First-principles data

r²SCAN run on C2 Mo1 Zr1 in P63/mmc finished: total magnetic moment per atom = 0.0 μB/atom
r²SCAN run on Al2 S1 Zr4(0001) surface in R-3m finished: molecular H2 adsorption energy (DFT, r2SCAN) = -0.15 eV
r2SCAN+rVV10 run on CsLaZnTe3 in Cmcm finished: energy cost of the most favourable interchange of two atoms of different species = 1.87 eV
HSE run on Ag1 Cu1 In2 Te4 in I-42m finished: theoretical band gap = 0.7 eV
r²SCAN run on Pt2 Si2 Th1 in P4/nmm finished: ΔE_f = -1.2 eV/atom
r²SCAN run on YGeO in P4/nmm finished: total magnetic moment per atom = 0.0 μB/atom
HSE06, as a correction to r2SCAN+rVV10 run on Be1 Cd3 Se4(110) surface in P-43m finished: ionization energy I from DFT-HSE06 = 6.33 eV, HSE06 electron affinity of the most stable surface = 4.11 eV
B3LYP run on In2Si2O7 in C2/m finished: total magnetic moment per atom = 0.0 μB/atom
HSE run on Al1 Cu2 In1 S3 Se1 in P1 finished: theoretical direct band gap = 1.93 eV, theoretical E_g^SOC = 1.92 eV, crystal density = 4.42 g cm⁻³, energy above the convex hull of competing phases = 24 meV atom⁻¹
HSE06, as a correction to r2SCAN run on Y3TaO7 in C2221, (011) surface finished: HSE06 electron affinity = 2.08 eV, ionization energy I from DFT-HSE06 = 7.31 eV
r²SCAN run on Ge1 Hf3 N1 in Cmcm, Cl interstitial (Cl_i) finished: total magnetic moment of the cell with one extra Cl atom relative to the pristine cell = 0.00 μ_B
r2SCAN+rVV10 run on Bi3 Pb5(211) surface in I4/mcm finished: surface formation energy = 0.5 J m⁻²
r2SCAN+rVV10 run on Sc2C in P-3m1, (0001) surface finished: surface formation energy = 1.2 J m⁻²
r2SCAN, against HSE06's band edges run on vysotskite (PdS), Ru atom occupying a Pd lattice site (Ru_Pd) finished: donor depth below E_c = 0.23 eV, trap depth of the deepest defect level, relative to the nearest band edge = 0.23 eV
r²SCAN run on In4 Pt3 Sr2 in P-62m, H interstitial (H_i) finished: E_b of one added H atom = 0.02 eV, relaxation volume of one H interstitial = 2.4 Å³, total magnetic moment of the cell with one extra H atom relative to the pristine cell = 0.00 μ_B
r²SCAN run on Be3 Si1 Zr2 in Fmmm finished: cell volume per atom = 14 Å3/atom
r²SCAN run on Ce1 Ni4 Zn1(10-10) surface in P-6m2 finished: surface formation energy = 1.6 J m⁻²
r²SCAN run on YMn2Ge2 in I4/mmm finished: crystal density = 6.31 g cm⁻³, atomisation energy per atom = 4.26 eV/atom; vs observed: density 6.63 g/cm³ (ThCr2Si2 type, powder, 293 K, from lattice constants, neutron diffraction)
r2SCAN+U run on Ca1 Ni1 O6 Te1 in P312 finished: bulk modulus B_0 = 119 GPa
r²SCAN run on Hf1 Nb1 Ni6 in P-6m2 finished: crystal density = 10.53 g cm⁻³, energy above the convex hull of competing phases = 17 meV atom⁻¹, atomisation energy per atom = 5.46 eV/atom, Fermi-level density of states = 0.52 per eV per atom
r²SCAN run on Ru6 Sc5 W1 in Cmmm, B interstitial (B_i) finished: E_b of one added B atom = -0.60 eV, relaxation volume of one B interstitial = 12.7 Å³, total magnetic moment of the cell with one extra B atom relative to the pristine cell = 0.00 μ_B
r²SCAN run on SrI2 in Pbca finished: elastic shear modulus = 9 GPa, elastic modulus = 24 GPa
r²SCAN run on O3 Ti1 Tl2 in Pnma finished: crystal density = 8.52 g cm⁻³, energy above the convex hull of competing phases = 84 meV atom⁻¹, atomisation energy per atom = 4.89 eV/atom
HSE06+D3 run on YBiSe3 in Pnma finished: ΔE_f = -1.3 eV/atom
r²SCAN run on Ag1 Ba1 Bi1(10-13) surface in P63/mmc (remark: perhaps lowered by a distortion) finished: surface formation energy = 0.6 J m⁻²
r²SCAN run on Cu1 Rh3 Sr2 in R-3m (remark: the magnetic order is undecided) finished: largest site-resolved magnetic moment = 0.41 μ_B, μ_0M_s = 0.00 T, unsigned degree of spin polarisation at E_F = 0.00 %, ferromagnetic stabilization energy relative to the lowest competing magnetic order = -2 meV per magnetic atom
HSE run on Ga7 La8 Mg1 O24 in P-1 finished: theoretical band gap = 0.0 eV
r²SCAN run on B3 Cu2 Ir4 in Amm2, neutral Cu-site vacancy (V_Cu) finished: vacancy-induced Δμ_tot = 0.00 μ_B
HSE run on Ag3 F6 In1 in P21/c finished: theoretical direct band gap = 2.74 eV, theoretical E_g^SOC = 2.65 eV
r²SCAN run on Mn1 O32 Sc7 V8 in P1 finished: cell volume per atom = 10 Å3/atom
r2SCAN+rVV10 run on Ge1 O5 Sr1 Zr1 in C2/c finished: bulk modulus B_0 = 110 GPa
r²SCAN run on O8 Sn1 Zr3 in P-43m finished: elongation ratio of the Wulff shape = 1, equilibrium morphology flatness = 1, percentage of total facet area from the dominant form in the equilibrium morphology = 57 %, weighted surface energy γ̄ (Wulff shape) = 1.352 J m⁻², formation energy of a 5 nm nanoparticle = -3.105 eV/atom, ECS sphericity = 0.94